Relaxed structures from a DFT study of Si on Ti's site at the top of the slip by 1/3[-12-10] on (10-10) in Ti (P63/mmc)

They can include metastable forms and reference structures, such as a clean host or a free molecule. Learned potentials proposed many of the starting structures, and made any amorphous part.

A guest at one site (SiTi143, net moment 1.3 μB), relaxed in r2SCAN with the slip held:
144
Lattice="5.8718 -9.2776 0 5.8718 9.2776 0 0.4404 0 23.0666" pbc="T T T"
Ti 5.873 -5.797 0.771
Ti 2.935 -1.162 0.77
Ti 5.873 -1.157 0.778
Ti 8.807 -1.158 0.781
Ti 2.935 3.481 0.77
Ti 5.873 3.476 0.778
Ti 8.807 3.477 0.781
Ti 5.873 8.116 0.771
Ti 4.405 -3.48 1.645
Ti 7.338 -3.468 1.645
Ti 1.467 1.16 1.644
Ti 4.403 1.16 1.643
Ti 10.277 1.16 1.647
Ti 4.405 5.8 1.645
Ti 7.338 5.787 1.645
Ti 7.34 1.16 1.663
Ti 4.405 -5.805 3.316
Ti 7.34 -5.787 3.303
Ti 1.469 -1.172 3.303
Ti 4.403 -1.16 3.309
Ti 7.339 -1.155 3.342
Ti 10.277 -1.153 3.316
Ti 4.403 3.48 3.309
Ti 7.339 3.474 3.342
Ti 5.886 -8.118 4.211
Ti 2.944 -3.493 4.203
Ti 5.862 -3.465 4.214
Ti 8.816 -3.465 4.203
Ti 2.931 1.16 4.196
Ti 5.859 1.16 4.224
Ti 8.813 1.16 4.233
Ti 5.862 5.784 4.214
Ti 5.879 -5.791 5.831
Ti 2.933 -1.175 5.804
Ti 2.933 3.494 5.804
Ti 5.879 8.111 5.831
Ti 8.823 -1.155 5.871
Ti 5.852 -1.144 5.881
Ti 5.852 3.464 5.881
Ti 8.823 3.474 5.871
Ti 7.337 -3.452 6.755
Ti 4.406 -3.443 6.811
Ti 1.492 1.16 6.799
Ti 4.352 1.16 6.806
Ti 7.338 1.16 6.802
Ti 10.307 1.16 6.793
Ti 4.406 5.762 6.811
Ti 7.337 5.771 6.755
Ti 4.459 -5.806 8.335
Ti 7.362 -5.771 8.269
Ti 1.49 -1.187 8.269
Ti 10.331 -1.152 8.335
Ti 4.324 -1.095 8.423
Ti 7.343 -1.131 8.365
Ti 4.324 3.414 8.423
Ti 7.343 3.451 8.365
Si 2.822 1.16 9.249
Ti 2.932 -3.47 9.349
Ti 8.803 -3.488 9.349
Ti 5.88 -3.438 9.389
Ti 8.86 1.16 9.445
Ti 5.88 5.757 9.389
Ti 5.943 -8.118 9.469
Ti 5.853 1.16 9.461
Ti 7.75 -5.879 10.885
Ti 1.879 -1.08 10.885
Ti 4.811 -5.791 10.97
Ti 7.771 -1.179 11.015
Ti 10.683 -1.167 10.97
Ti 7.771 3.498 11.015
Ti 4.917 -1.173 11.102
Ti 4.917 3.492 11.102
Ti 3.382 1.16 11.907
Ti 3.374 -3.459 12.029
Ti 6.342 -3.516 12.048
Ti 9.246 -3.499 12.029
Ti 6.342 5.835 12.048
Ti 6.23 -8.118 12.122
Ti 6.34 1.16 12.087
Ti 9.242 1.16 12.095
Ti 6.305 -5.787 13.615
Ti 6.34 -1.17 13.639
Ti 9.258 -1.172 13.608
Ti 3.346 -1.132 13.567
Ti 3.346 3.452 13.567
Ti 6.34 3.49 13.639
Ti 9.258 3.492 13.608
Ti 6.305 8.106 13.615
Ti 4.839 -3.457 14.528
Ti 1.907 1.16 14.515
Ti 4.828 1.16 14.5
Ti 4.839 5.776 14.528
Ti 7.795 -3.483 14.553
Ti 7.784 1.16 14.573
Ti 10.711 1.16 14.588
Ti 7.795 5.802 14.553
Ti 4.841 -5.784 16.182
Ti 7.782 -5.807 16.173
Ti 1.91 -1.151 16.173
Ti 4.836 -1.153 16.17
Ti 7.789 -1.165 16.194
Ti 10.713 -1.174 16.182
Ti 4.836 3.472 16.17
Ti 7.789 3.484 16.194
Ti 6.31 -8.118 17.076
Ti 3.377 -3.473 17.078
Ti 6.314 -3.477 17.063
Ti 9.249 -3.485 17.078
Ti 3.377 1.16 17.061
Ti 6.305 1.16 17.062
Ti 9.251 1.16 17.092
Ti 6.314 5.796 17.063
Ti 6.312 -5.795 18.742
Ti 3.375 -1.154 18.741
Ti 6.31 -1.158 18.741
Ti 3.375 3.474 18.741
Ti 6.31 3.478 18.741
Ti 6.312 8.114 18.742
Ti 9.251 -1.164 18.752
Ti 9.251 3.483 18.752
Ti 4.845 -3.476 19.615
Ti 7.78 -3.478 19.614
Ti 1.907 1.16 19.613
Ti 4.844 1.16 19.614
Ti 7.778 1.16 19.616
Ti 10.718 1.16 19.622
Ti 4.845 5.796 19.615
Ti 7.78 5.797 19.614
Ti 4.846 -5.797 21.298
Ti 7.781 -5.798 21.294
Ti 1.909 -1.16 21.294
Ti 4.844 -1.158 21.297
Ti 7.778 -1.16 21.298
Ti 10.718 -1.161 21.298
Ti 4.844 3.477 21.297
Ti 7.778 3.479 21.298
Ti 6.313 -8.118 22.162
Ti 3.376 -3.483 22.16
Ti 6.312 -3.477 22.16
Ti 9.248 -3.475 22.16
Ti 3.376 1.16 22.158
Ti 6.314 1.16 22.163
Ti 9.246 1.16 22.164
Ti 6.312 5.796 22.16

A guest at one site (SiTi143, net moment 0.9 μB), relaxed in r2SCAN with the slip held:
144
Lattice="5.8718 -9.2776 0 5.8718 9.2776 0 0.4404 0 23.0666" pbc="T T T"
Ti 5.868 -5.799 0.791
Ti 2.936 -1.16 0.781
Ti 5.872 -1.159 0.779
Ti 8.807 -1.16 0.781
Ti 2.939 3.479 0.789
Ti 5.867 3.479 0.79
Ti 8.813 3.479 0.789
Ti 5.872 8.117 0.779
Ti 7.34 1.161 1.646
Ti 7.34 5.798 1.646
Ti 4.407 -3.476 1.659
Ti 7.339 -3.488 1.651
Ti 1.467 1.169 1.651
Ti 4.401 1.158 1.659
Ti 10.279 1.157 1.659
Ti 4.401 5.8 1.659
Ti 4.403 -5.799 3.339
Ti 7.339 -5.799 3.349
Ti 1.467 -1.153 3.31
Ti 4.406 -1.16 3.342
Ti 7.339 -1.167 3.31
Ti 10.277 -1.16 3.342
Ti 4.403 3.479 3.341
Ti 7.34 3.479 3.328
Ti 5.881 -8.107 4.23
Ti 2.924 -3.472 4.207
Ti 5.881 -3.49 4.23
Ti 8.801 -3.491 4.227
Ti 2.929 1.171 4.227
Ti 5.882 1.16 4.207
Ti 8.796 1.153 4.207
Ti 5.882 5.799 4.207
Ti 5.898 -1.177 5.846
Ti 8.783 -1.192 5.849
Ti 2.911 -1.127 5.849
Ti 5.898 8.135 5.846
Ti 5.878 -5.799 5.922
Ti 2.931 3.479 5.926
Ti 5.875 3.479 5.877
Ti 8.802 3.479 5.856
Ti 4.363 -3.446 6.736
Ti 4.444 1.145 6.748
Ti 10.235 1.126 6.736
Ti 4.444 5.813 6.748
Ti 7.328 -3.53 6.845
Ti 1.456 1.211 6.845
Ti 7.352 1.155 6.774
Ti 7.352 5.803 6.774
Ti 4.478 -5.799 8.299
Si 7.338 -5.799 8.348
Ti 4.414 -1.165 8.344
Ti 7.342 -1.177 8.328
Ti 10.286 -1.155 8.344
Ti 1.471 -1.142 8.328
Ti 4.301 3.479 8.347
Ti 7.345 3.479 8.369
Ti 5.892 -8.062 9.349
Ti 5.892 -3.535 9.349
Ti 8.779 -3.503 9.306
Ti 2.907 1.183 9.306
Ti 2.972 -3.499 9.409
Ti 5.844 1.193 9.371
Ti 8.844 1.18 9.409
Ti 5.844 5.765 9.371
Ti 4.789 -5.799 10.97
Ti 7.79 -5.799 10.965
Ti 4.839 -1.163 10.979
Ti 7.774 -1.171 10.986
Ti 10.711 -1.157 10.979
Ti 1.902 -1.148 10.986
Ti 4.882 3.479 11.038
Ti 7.81 3.479 11.049
Ti 6.3 -8.106 12.033
Ti 6.3 -3.491 12.033
Ti 9.245 -3.5 11.984
Ti 3.373 1.18 11.984
Ti 6.326 1.156 12.036
Ti 6.326 5.802 12.036
Ti 3.378 -3.468 12.065
Ti 9.25 1.148 12.065
Ti 6.306 -5.799 13.612
Ti 6.31 -1.164 13.595
Ti 9.247 -1.182 13.593
Ti 3.375 -1.137 13.593
Ti 3.37 3.479 13.605
Ti 6.323 3.479 13.635
Ti 9.256 3.479 13.629
Ti 6.31 8.122 13.595
Ti 4.842 -3.473 14.547
Ti 7.78 -3.484 14.529
Ti 1.908 1.164 14.529
Ti 4.845 1.165 14.528
Ti 7.782 1.154 14.547
Ti 10.714 1.154 14.547
Ti 4.845 5.793 14.528
Ti 7.782 5.804 14.547
Ti 4.847 -5.799 16.187
Ti 7.779 -5.799 16.177
Ti 1.908 -1.156 16.172
Ti 4.843 -1.154 16.173
Ti 7.78 -1.164 16.172
Ti 10.715 -1.165 16.173
Ti 4.841 3.479 16.181
Ti 7.784 3.479 16.19
Ti 6.314 -8.12 17.071
Ti 3.377 -3.478 17.076
Ti 6.314 -3.477 17.071
Ti 9.246 -3.479 17.065
Ti 3.375 1.159 17.065
Ti 6.311 1.161 17.068
Ti 9.249 1.158 17.076
Ti 6.311 5.797 17.068
Ti 6.312 -5.799 18.746
Ti 3.375 -1.156 18.742
Ti 6.313 -1.159 18.742
Ti 9.247 -1.163 18.742
Ti 3.375 3.479 18.743
Ti 6.312 3.479 18.748
Ti 6.313 8.117 18.742
Ti 9.249 3.479 18.751
Ti 4.844 -3.477 19.618
Ti 7.78 -3.481 19.62
Ti 1.908 1.161 19.62
Ti 4.844 1.16 19.616
Ti 7.78 1.16 19.618
Ti 10.716 1.158 19.618
Ti 4.844 5.798 19.616
Ti 7.78 5.799 19.618
Ti 4.846 -5.799 21.302
Ti 7.781 -5.799 21.309
Ti 1.908 -1.16 21.299
Ti 4.844 -1.159 21.299
Ti 7.78 -1.159 21.299
Ti 10.716 -1.161 21.299
Ti 4.841 3.479 21.302
Ti 7.78 3.479 21.306
Ti 6.312 -8.118 22.169
Ti 3.379 -3.48 22.167
Ti 6.312 -3.479 22.169
Ti 9.249 -3.479 22.168
Ti 3.377 1.16 22.168
Ti 6.31 1.161 22.166
Ti 9.251 1.16 22.167
Ti 6.31 5.797 22.166

A guest at one site (SiTi143, net moment 0.5 μB), relaxed in r2SCAN with the slip held:
144
Lattice="5.8718 -9.2776 0 5.8718 9.2776 0 0.4404 0 23.0666" pbc="T T T"
Ti 5.872 -5.791 0.77
Ti 2.935 -1.163 0.77
Ti 5.871 -1.155 0.793
Ti 8.81 -1.156 0.788
Ti 2.935 3.483 0.77
Ti 5.871 3.474 0.793
Ti 8.81 3.475 0.788
Ti 5.872 8.111 0.77
Ti 7.341 -3.465 1.643
Ti 1.466 1.16 1.64
Ti 7.341 5.784 1.643
Ti 4.401 -3.477 1.662
Ti 4.394 1.16 1.656
Ti 7.344 1.16 1.666
Ti 10.286 1.16 1.656
Ti 4.401 5.796 1.662
Ti 4.41 -5.804 3.335
Ti 7.34 -5.776 3.277
Ti 1.468 -1.182 3.277
Ti 4.394 -1.153 3.342
Ti 7.343 -1.152 3.348
Ti 10.282 -1.155 3.335
Ti 4.394 3.473 3.342
Ti 7.343 3.472 3.348
Ti 5.924 -8.118 4.236
Ti 2.938 -3.463 4.225
Ti 5.864 -3.49 4.213
Ti 8.81 -3.496 4.225
Ti 2.888 1.16 4.233
Ti 5.854 1.16 4.219
Ti 8.832 1.16 4.233
Ti 5.864 5.809 4.213
Ti 5.92 -5.849 5.873
Ti 5.849 -1.152 5.854
Ti 8.837 -1.159 5.864
Ti 2.88 -1.104 5.896
Ti 2.88 3.423 5.896
Ti 5.849 3.471 5.854
Ti 8.837 3.478 5.864
Ti 5.92 8.168 5.873
Si 1.463 1.16 6.718
Ti 4.414 -3.463 6.758
Ti 7.321 -3.488 6.755
Ti 4.353 1.16 6.816
Ti 7.334 1.16 6.774
Ti 10.353 1.16 6.841
Ti 4.414 5.783 6.758
Ti 7.321 5.807 6.755
Ti 7.318 -5.838 8.248
Ti 1.447 -1.12 8.248
Ti 7.341 -1.162 8.312
Ti 7.341 3.482 8.312
Ti 4.362 -5.748 8.391
Ti 4.465 -1.175 8.425
Ti 10.234 -1.211 8.391
Ti 4.465 3.495 8.425
Ti 2.865 1.16 9.191
Ti 5.908 -8.118 9.318
Ti 8.768 -3.514 9.3
Ti 2.897 -3.444 9.3
Ti 8.811 1.16 9.343
Ti 5.906 1.16 9.448
Ti 5.909 -3.49 9.451
Ti 5.909 5.81 9.451
Ti 7.756 -5.836 10.885
Ti 7.753 -1.175 10.942
Ti 1.885 -1.123 10.885
Ti 7.753 3.494 10.942
Ti 4.853 -5.807 11.053
Ti 4.886 -1.157 11.103
Ti 10.725 -1.151 11.053
Ti 4.886 3.477 11.103
Ti 6.311 -8.118 12.027
Ti 3.363 -3.467 11.986
Ti 9.235 -3.491 11.986
Ti 3.373 1.16 11.963
Ti 9.214 1.16 12.031
Ti 6.332 -3.494 12.09
Ti 6.337 1.16 12.102
Ti 6.332 5.813 12.09
Ti 6.325 -5.81 13.617
Ti 3.358 -1.152 13.592
Ti 6.334 -1.161 13.642
Ti 9.232 -1.169 13.597
Ti 3.358 3.471 13.592
Ti 6.334 3.481 13.642
Ti 9.232 3.488 13.597
Ti 6.325 8.13 13.617
Ti 4.841 -3.476 14.526
Ti 1.915 1.16 14.53
Ti 4.837 1.16 14.525
Ti 10.708 1.16 14.519
Ti 4.841 5.795 14.526
Ti 7.784 -3.486 14.551
Ti 7.787 1.16 14.572
Ti 7.784 5.805 14.551
Ti 4.839 -5.799 16.168
Ti 7.784 -5.804 16.182
Ti 1.912 -1.154 16.182
Ti 4.839 -1.158 16.175
Ti 7.787 -1.165 16.196
Ti 10.711 -1.159 16.168
Ti 4.839 3.478 16.175
Ti 7.787 3.484 16.196
Ti 6.308 -8.118 17.06
Ti 3.381 -3.477 17.075
Ti 6.308 -3.48 17.066
Ti 9.252 -3.481 17.075
Ti 3.378 1.16 17.072
Ti 6.31 1.16 17.068
Ti 9.251 1.16 17.082
Ti 6.308 5.8 17.066
Ti 6.31 -5.8 18.741
Ti 3.377 -1.158 18.746
Ti 6.31 -1.16 18.746
Ti 9.252 -1.161 18.749
Ti 3.377 3.478 18.746
Ti 6.31 3.479 18.746
Ti 9.252 3.481 18.749
Ti 6.31 8.119 18.741
Ti 4.845 -3.478 19.62
Ti 7.779 -3.476 19.615
Ti 1.907 1.16 19.615
Ti 4.845 1.16 19.619
Ti 7.781 1.16 19.621
Ti 10.716 1.16 19.62
Ti 4.845 5.797 19.62
Ti 7.779 5.795 19.615
Ti 4.846 -5.799 21.299
Ti 7.779 -5.795 21.296
Ti 1.907 -1.163 21.296
Ti 4.845 -1.158 21.301
Ti 7.78 -1.159 21.306
Ti 10.717 -1.159 21.299
Ti 4.845 3.477 21.301
Ti 7.78 3.478 21.306
Ti 6.314 -8.118 22.165
Ti 3.379 -3.484 22.164
Ti 6.309 -3.472 22.166
Ti 9.251 -3.474 22.164
Ti 3.374 1.16 22.161
Ti 6.312 1.16 22.175
Ti 9.25 1.16 22.173
Ti 6.309 5.792 22.166

A guest at one site (SiTi143), relaxed in r2SCAN with the slip held:
144
Lattice="5.8718 -9.2776 0 5.8718 9.2776 0 0.4404 0 23.0666" pbc="T T T"
Ti 5.939 -5.799 0.745
Ti 5.804 3.479 0.744
Ti 2.936 -1.161 0.769
Ti 5.872 -1.16 0.792
Ti 8.808 -1.158 0.769
Si 2.936 3.479 0.787
Ti 8.808 3.479 0.764
Ti 5.872 8.118 0.792
Ti 4.428 -3.485 1.637
Ti 7.401 -3.522 1.602
Ti 1.529 1.202 1.602
Ti 4.343 1.202 1.602
Ti 7.316 1.165 1.637
Ti 10.3 1.165 1.637
Ti 4.343 5.756 1.602
Ti 7.316 5.793 1.637
Ti 4.416 -5.799 3.301
Ti 7.399 -5.799 3.267
Ti 7.341 -1.174 3.301
Ti 10.275 -1.173 3.301
Ti 1.469 -1.146 3.301
Ti 4.403 -1.146 3.301
Ti 4.344 3.479 3.266
Ti 7.328 3.479 3.3
Ti 5.881 -8.11 4.176
Ti 2.936 -3.482 4.178
Ti 5.881 -3.487 4.176
Ti 5.862 1.166 4.175
Ti 8.808 1.163 4.178
Ti 5.862 5.792 4.175
Ti 8.808 -3.462 4.26
Ti 2.936 1.142 4.26
Ti 5.891 -5.799 5.826
Ti 2.936 -1.175 5.845
Ti 5.872 -1.161 5.821
Ti 8.808 -1.144 5.845
Ti 2.936 3.479 5.846
Ti 5.852 3.479 5.821
Ti 8.807 3.479 5.818
Ti 5.872 8.119 5.821
Ti 4.407 -3.487 6.753
Ti 7.34 -3.473 6.783
Ti 1.468 1.154 6.783
Ti 4.405 1.152 6.783
Ti 7.335 1.165 6.751
Ti 10.279 1.167 6.753
Ti 4.405 5.806 6.783
Ti 7.335 5.793 6.751
Ti 4.405 -5.799 8.33
Ti 7.339 -5.799 8.34
Ti 1.464 -1.167 8.334
Ti 4.408 -1.169 8.336
Ti 7.336 -1.153 8.334
Ti 10.28 -1.15 8.336
Ti 4.406 3.479 8.335
Ti 7.336 3.479 8.318
Ti 5.868 -8.117 9.386
Ti 2.932 -3.483 9.367
Ti 5.868 -3.48 9.386
Ti 8.81 -3.475 9.39
Ti 2.939 1.156 9.39
Ti 5.877 1.161 9.389
Ti 8.803 1.163 9.367
Ti 5.877 5.798 9.389
Ti 4.848 -5.799 11.008
Ti 7.785 -5.799 11.013
Ti 1.908 -1.164 11.003
Ti 4.845 -1.162 11.007
Ti 7.78 -1.155 11.003
Ti 10.716 -1.158 11.007
Ti 4.842 3.479 11.007
Ti 7.774 3.479 10.99
Ti 3.376 -3.482 12.044
Ti 9.247 1.163 12.044
Ti 6.315 -8.118 12.053
Ti 6.315 -3.479 12.053
Ti 9.248 -3.479 12.056
Ti 3.376 1.16 12.056
Ti 6.31 1.16 12.056
Ti 6.31 5.798 12.056
Ti 6.314 -5.799 13.625
Ti 3.376 -1.163 13.62
Ti 6.312 -1.16 13.623
Ti 9.248 -1.157 13.62
Ti 3.377 3.479 13.63
Ti 6.311 3.479 13.623
Ti 9.246 3.479 13.622
Ti 6.312 8.119 13.623
Ti 4.846 -3.48 14.553
Ti 7.78 -3.479 14.559
Ti 1.909 1.16 14.559
Ti 4.844 1.159 14.559
Ti 7.779 1.16 14.553
Ti 10.718 1.161 14.553
Ti 4.844 5.799 14.559
Ti 7.779 5.798 14.553
Ti 4.848 -5.799 16.198
Ti 7.779 -5.799 16.2
Ti 1.91 -1.162 16.193
Ti 4.843 -1.162 16.193
Ti 7.782 -1.158 16.193
Ti 10.715 -1.157 16.193
Ti 4.847 3.479 16.2
Ti 7.776 3.479 16.198
Ti 6.317 -8.12 17.087
Ti 3.376 -3.48 17.077
Ti 6.317 -3.477 17.087
Ti 9.248 -3.487 17.085
Ti 3.376 1.168 17.085
Ti 6.307 1.157 17.087
Ti 9.248 1.161 17.077
Ti 6.307 5.801 17.087
Ti 3.376 -1.152 18.745
Ti 9.248 -1.168 18.745
Ti 6.311 -5.799 18.765
Ti 6.312 -1.16 18.772
Ti 3.376 3.479 18.777
Ti 6.313 3.479 18.764
Ti 9.248 3.479 18.759
Ti 6.312 8.118 18.772
Ti 4.838 -3.471 19.614
Ti 7.789 -3.495 19.642
Ti 1.917 1.175 19.642
Ti 4.836 1.175 19.642
Ti 7.787 1.152 19.614
Ti 10.709 1.152 19.614
Ti 4.836 5.783 19.642
Ti 7.787 5.806 19.614
Ti 4.847 -5.799 21.3
Ti 7.801 -1.188 21.301
Ti 10.695 -1.188 21.302
Ti 1.93 -1.131 21.301
Ti 4.823 -1.131 21.302
Ti 7.777 3.479 21.3
Ti 7.786 -5.799 21.387
Ti 4.838 3.479 21.386
Ti 6.261 -8.146 22.136
Ti 3.376 -3.47 22.136
Ti 6.261 -3.451 22.136
Ti 6.364 1.131 22.136
Ti 9.248 1.15 22.136
Ti 6.364 5.827 22.136
Ti 9.248 -3.531 22.234
Ti 3.376 1.212 22.234

A guest at one site (SiTi143, net moment 0.1 μB), relaxed in r2SCAN with the slip held:
144
Lattice="5.8718 -9.2776 0 5.8718 9.2776 0 0.4404 0 23.0666" pbc="T T T"
Ti 5.931 -5.799 0.728
Ti 2.875 3.479 0.726
Ti 5.872 -1.173 0.758
Ti 8.808 -1.173 0.758
Ti 2.936 -1.147 0.758
Ti 5.86 3.479 0.756
Ti 8.82 3.479 0.756
Ti 5.872 8.131 0.758
Ti 4.413 -3.487 1.615
Ti 4.394 1.167 1.615
Ti 7.34 1.165 1.62
Ti 10.285 1.168 1.615
Ti 4.394 5.791 1.615
Ti 7.34 5.794 1.62
Ti 7.34 -3.457 1.693
Ti 1.468 1.138 1.693
Ti 4.417 -5.799 3.299
Ti 7.34 -5.799 3.315
Ti 1.468 -1.173 3.32
Ti 4.404 -1.16 3.295
Ti 10.276 -1.159 3.295
Ti 7.34 -1.146 3.32
Ti 4.39 3.479 3.298
Ti 7.34 3.479 3.294
Ti 5.872 -8.123 4.212
Ti 2.939 -3.484 4.188
Ti 5.872 -3.474 4.212
Ti 8.808 -3.474 4.212
Ti 2.936 1.154 4.212
Ti 5.869 1.165 4.188
Ti 8.811 1.165 4.188
Ti 5.869 5.794 4.188
Ti 5.873 -5.799 5.841
Ti 2.94 -1.167 5.838
Ti 5.868 -1.153 5.837
Ti 8.812 -1.152 5.838
Ti 2.934 3.479 5.84
Ti 5.868 3.479 5.825
Ti 8.81 3.479 5.827
Ti 5.868 8.111 5.837
Ti 4.404 -3.481 6.774
Ti 7.34 -3.475 6.777
Ti 1.468 1.156 6.777
Ti 4.404 1.16 6.774
Ti 7.339 1.163 6.762
Ti 10.276 1.162 6.774
Ti 4.404 5.798 6.774
Ti 7.339 5.796 6.762
Ti 4.4 -5.799 8.343
Ti 7.34 -5.799 8.343
Ti 1.469 -1.164 8.341
Ti 4.405 -1.161 8.341
Ti 7.34 -1.156 8.341
Ti 10.276 -1.159 8.341
Ti 4.406 3.479 8.337
Ti 7.337 3.479 8.335
Ti 5.872 -8.117 9.39
Ti 2.933 -3.48 9.384
Ti 5.872 -3.48 9.39
Ti 8.809 -3.48 9.391
Ti 2.937 1.16 9.391
Ti 5.873 1.16 9.386
Ti 8.805 1.161 9.384
Ti 5.873 5.798 9.386
Ti 4.848 -5.799 11.017
Ti 7.781 -5.799 11.018
Ti 1.908 -1.162 11.011
Ti 4.844 -1.159 11.012
Ti 7.78 -1.157 11.011
Ti 10.715 -1.16 11.012
Ti 4.842 3.479 11.009
Ti 7.78 3.479 11.011
Ti 6.313 -8.117 12.06
Ti 3.378 -3.48 12.053
Ti 6.313 -3.48 12.06
Ti 9.248 -3.48 12.061
Ti 3.376 1.161 12.061
Ti 6.309 1.161 12.055
Ti 9.25 1.161 12.053
Ti 6.309 5.798 12.055
Ti 6.312 -5.799 13.633
Ti 3.376 -1.161 13.626
Ti 6.313 -1.159 13.626
Ti 9.248 -1.158 13.626
Ti 3.378 3.479 13.632
Ti 6.308 3.479 13.631
Ti 9.251 3.479 13.632
Ti 6.313 8.117 13.626
Ti 7.78 1.16 14.549
Ti 7.78 5.798 14.549
Ti 4.849 -3.477 14.56
Ti 7.781 -3.487 14.559
Ti 1.909 1.168 14.559
Ti 4.84 1.157 14.561
Ti 10.72 1.158 14.56
Ti 4.84 5.801 14.561
Ti 4.843 -5.799 16.203
Ti 7.78 -5.799 16.217
Ti 1.908 -1.152 16.184
Ti 4.844 -1.16 16.211
Ti 7.78 -1.167 16.184
Ti 10.716 -1.16 16.211
Ti 4.845 3.479 16.203
Ti 7.78 3.479 16.196
Ti 6.32 -8.104 17.098
Ti 3.37 -3.472 17.072
Ti 6.32 -3.493 17.098
Ti 9.24 -3.493 17.099
Ti 3.368 1.174 17.099
Ti 6.319 1.152 17.072
Ti 9.242 1.152 17.072
Ti 6.319 5.806 17.072
Ti 6.333 -1.188 18.75
Ti 6.31 3.479 18.748
Ti 9.25 3.479 18.748
Ti 6.333 8.146 18.75
Ti 6.316 -5.799 18.833
Ti 9.227 -1.187 18.75
Ti 3.355 -1.133 18.75
Ti 3.373 3.479 18.832
Ti 4.793 -3.45 19.594
Ti 4.895 1.13 19.593
Ti 7.78 1.149 19.594
Ti 10.665 1.131 19.594
Ti 4.895 5.828 19.593
Ti 7.78 5.809 19.594
Ti 7.78 -3.533 19.688
Ti 1.909 1.213 19.688
Ti 4.909 -5.799 21.266
Si 7.78 -5.799 21.305
Ti 1.909 -1.157 21.293
Ti 4.845 -1.16 21.318
Ti 7.78 -1.162 21.293
Ti 10.716 -1.159 21.318
Ti 4.779 3.479 21.265
Ti 7.78 3.479 21.286
Ti 6.372 -8.073 22.118
Ti 6.372 -3.524 22.118
Ti 9.188 -3.524 22.118
Ti 3.317 1.204 22.118
Ti 3.398 -3.484 22.152
Ti 6.29 1.164 22.152
Ti 9.27 1.164 22.152
Ti 6.29 5.794 22.152
